Computed values

Formula	Space group	Case	Functional	Remark	Result	experiment
ZrTiSe4	C2/m	-	r2SCAN+D3(BJ)	doubtful: the gap is so narrow that the bands may be crossed or inverted	calculated bandgap 0.06 eV	-
Y2MnAsO8	I-4m2	(100) surface, 7.1 Å film	r2SCAN+rVV10	-	maximum site-projected spin moment 1.499 μ_B	-
cubic SnRuMnTi	F-43m	-	r2SCAN	doubtful	density of states within about 0.2 eV of the Fermi energy 1.052 states/eV per atom; ⟨vF⟩ 2.494 10⁵ m/s; degree of spin polarisation around EF -25.90 %; maximum site-projected spin moment 2.719 μ_B	-
rhombohedral FeY8Sb3Te3Se	R-3m	-	r2SCAN	-	enthalpy of formation -1.24 eV/atom	-
monoclinic ordered ZnSi0.75Ge0.25As2	C2	-	r2SCAN	-	density 4.828 g/cm³; average nearest-neighbor distance 2.368 Å; a 7.938 Å; cell length b 11.09 Å; cell parameter along the c axis 7.955 Å; β angle of the conventional unit cell 90.02 degrees	-
tetragonal SnCs2Cl2At2	I4/mmm	(100) surface, 13.9 Å slab	HSE06	-	E_vac − E_VBM 5.09 eV	-
rhombohedral Pb4SO7	R3	-	MS2	doubtful: it includes the strain energy of another functional's geometry	enthalpy of formation -0.71 eV/atom	Pb4SO7 (phase not stated): formation enthalpy -388.8 kcal/mol (298 K)
Cu3AsSe4	I-42m	V substituting for Cu (site 2 of 2), 16.7% V	r2SCAN	doubtful: the average over energy may be far from the value at the Fermi level itself, and can even change the other way	density of states within about 0.4 eV of the Fermi energy 0.325 states/eV per atom	-
BaWN3	P1	neutral N vacancy (site 4 of 6), 30-atom cell	r2SCAN	-	mean radial displacement of the defect's first coordination shell (positive outward) 0.161 Å; maximum host-atom displacement 0.318 Å	-
trigonal Co8WTa3	P3m1	Hf_Ta (next to 12 Co, 1 Ta and 3 W), on 1 of 9 sublattice sites	HSE06	-	density of states within about 0.4 eV of the Fermi energy 0.678 states/eV per atom	-
trigonal ordered Na0.5Li0.5BeP	P-3m1	-	r2SCAN	-	calculated bandgap 1.84 eV	-
cubic Zn4ScCa	F-43m	Lu_Sc, on 1 of 4 sublattice sites	PET-OMat-S (machine-learned potential)	-	substitution energy E_sub -0.04 eV	-
Ca3Au4Sn	R-3m	Ga substituting for Sn, 1 in 4	MS0	-	density of states within about 0.4 eV of the Fermi energy 0.377 states/eV per atom	-
triclinic Sc3Te4	P-1	I_Te (4-fold site), on 1 of 20 sublattice sites	HSE06	-	density of states within about 0.4 eV of the Fermi energy 0.373 states/eV per atom	-
Pd3Tl2S2	R-3m	Ge substituting for Tl (8-fold site), 1 in 8	r2SCAN+rVV10+SOC	-	density of states within about 0.4 eV of the Fermi energy 0.478 states/eV per atom	-
orthorhombic IrYLa2O7	Ama2	-	PBEsol	-	net magnetization 0.17 μ_B/atom	-
NaOsO3	Pnma	(100) surface, 5.4 Å film	r2SCAN+rVV10	-	work function φ 4.80 eV	-
tetragonal GaPt9Mg2	P4/mmm	V_Pt^0 (site 1 of 4), 24-atom supercell, referenced to the pure elements	MACE-MPA-0 (machine-learned potential)	-	formation enthalpy 1.05 eV	-
rhombohedral Pd2Mo	R-3m	-	r2SCAN	-	mean atomic volume 15.1 Å³ per atom	-
MgHg3SeTe3	R3m	-	HSE06	-	calculated bandgap 0.17 eV	-
monoclinic Al6PtCo	Cm	-	PBEsol	-	a 4.871 Å; cell length b 2.827 Å; cell parameter along the c axis 17.46 Å; density 5.768 g/cm³; average nearest-neighbor distance 2.647 Å; average distance between Pt and its 12 nearest neighbours 2.713 Å	-
monoclinic Hg2CdSe3	Cc	-	r2SCAN	-	a 7.561 Å; cell length b 13.10 Å; cell parameter along the c axis 7.567 Å; density 7.057 g/cm³; average nearest-neighbor distance 2.666 Å; β angle of the conventional unit cell 109.5 degrees	-
BaSrAl4O8	P1	-	HSE06	-	calculated bandgap 5.86 eV	-
monoclinic NbTeSe	Cm	-	r2SCAN+D3(BJ)	-	enthalpy of formation -0.74 eV/atom	-
rhombohedral ordered Cd0.75Zn0.25Se0.5Te0.5	R3m	-	r2SCAN+D4	-	calculated largest Eg near the Fermi energy 0.715 eV; calculated energy of the lowest unoccupied state relative to the highest occupied state 0.715 eV	-
hexagonal Mg3BN3 (magnesium boron nitride)	P6_3/mmc	Lu_Mg (4-fold site), on 1 of 24 sublattice sites	PBEsol+SOC	doubtful	total spin moment per cell 0.556 μ_B; maximum site-projected spin moment 0.013 μ_B	-
Cu2HgGeSe2Te2	C2	As substituting for Te, 1 in 8	r2SCAN+SOC	-	density of states within about 0.4 eV of the Fermi energy 0.285 states/eV per atom	-
tetragonal Rh4Pt	I4/m	-	PBEsol	-	density of states within about 0.4 eV of the Fermi energy 1.451 states/eV per atom	-
tetragonal NiCoFe3	P4mm	-	vdW-DF-C09	-	density of states within about 0.2 eV of the Fermi energy 1.292 states/eV per atom; degree of spin polarisation around EF 16.35 %; maximum site-projected spin moment 2.515 μ_B	-
tetragonal Cu2PtCo	P4mm	Al_Pt, on 1 of 8 sublattice sites	r2SCAN	-	density of states within about 0.4 eV of the Fermi energy 0.552 states/eV per atom; degree of spin polarisation around EF -42.72 %; total spin moment per cell 16.25 μ_B; maximum site-projected spin moment 2.042 μ_B	-
trigonal AlSiO3	P-31m	(10-10) surface, 12.3 Å slab	r2SCAN	-	electron affinity 1.70 eV	-
Li2FrAs	-	(010) surface slab, ~14 Å thick, indexed on the ordered crystal's axes, outermost Li replaced by Na	PBEsol	-	average nearest-neighbor distance 2.842 Å; thickness t measured between outermost atomic centres 13.75 Å; dNN between a substituted site and the rest of the film 2.808 Å	-